DFT results

ScAl<sub>7</sub>N<sub>8</sub> (#8), interstitial Li (Li<sub>i</sub>), ordered alloy / DD-RSH-CAM / shortest Li–N bond length, q = +1 1.88 Å / shortest Li–N bond length, q = 0 1.82 Å